First-principles data

Crystal  Symmetry  System  Functional  Highest phase-matchable effective SHG coefficient at 2090 nm [pm/V]  Phase-matched figure of merit d_eff²/n³ at 2090 nm [pm²/V²]  Kurtz–Perry effective NLO coefficient dKP at a fundamental wavelength of 2090 nm [pm/V]  Largest nonlinear optical coefficient d at 2090 nm with all waves polarised in the same direction [pm/V]
SnP2Se3S3  R3  wavelength: 2090  at 2090 nm, r2SCAN carried to HSE06's gap by Miller's rule  51.09  119.30  40.93  57.80